Simulation summary

SrIn5 (space group P6/mmm) by OFR2 → cell volume per atom 26.9 A^3/atom